Simulation summary

| Formula | Space group | Case | Functional | Remark | ⁶⁹Ga quadrupole coupling constant [MHz] |
|---|---|---|---|---|---|
| wurtzite gallium(III) nitride | P6₃mc, hexagonal | gallium-site lead (Pb_Ga), charge 0, spin 1/2, about C3v symmetry, nucleus: Ga with 4 N at 1.92 to 1.96 Å, 3.96 Å from the atom with the most spin, mean of 6 alike | PBEsol on HSE06 geometries | the sign means little, as η is near 1 | -5.71 |